DFT results

According to MS1, cubic Ca<sub>6</sub>O<sub>2</sub>SiSn (Fm-3m, No. 225) has an electron effective mass m* of 0.07 m_e.

At the optB86b-vdW level, monoclinic strontium zirconium oxide (C2/c, No. 15) (remark: doubtful: it includes the strain energy of another functional's geometry) shows a ΔH<sub>f</sub> of -3.44 eV atom⁻¹. Experiment gives SrZrO3 (Pnma) a formation enthalpy of -1767.3 kJ/mol, or -3.6634 eV/atom (298 K).

At the DFT (PBEsol) level, the (110) surface of Zr2AsN (P4/mmm) (5.0 Å film) shows a work function φ of 3.84 eV.

According to DFT (PBEsol), Au substituting for Fe (next to 6 Ga and 3 U) in trigonal Fe<sub>2</sub>Ga<sub>3</sub>PtU<sub>3</sub> (P3, No. 143) (substituted fraction x = 1/6) (remark: doubtful) has an average DOS within approximately ±0.4 eV of the Fermi level of 1.597 states/eV per atom, a near-E<sub>F</sub> spin polarization of 43.43 %, a total spin moment per cell of 10.15 μ_B and a maximum local spin moment of 1.249 μ_B.